First-principles data

| Crystal | Space group | Functional | Result |
|---|---|---|---|
| Al2BiBO6 | C2/c, #15 | HSE06 | computed minimum direct band gap 4.68 eV; computed energy gap including spin-orbit interaction 4.13 eV; computed lowest direct energy gap with spin–orbit effects 4.13 eV |
| Ru2SrSi2 | Fddd, #70 | r²SCAN | mean Sr Bader volume 18.6 Å3; mean Ru Bader volume 23.3 Å3; mean Si Bader volume 15.7 Å3 |
| SnBiTlS3 | P21/m, #11 | r²SCAN+rVV10 | Vzz at the Sn nucleus -14.8 ×10²¹ V/m²; EFG asymmetry parameter η at the Sn site 0.23 |
| TiOF | Pmmn, #59 | HSE06 | highest Ti on-site moment magnitude within atom-centered spheres 0.71 μB |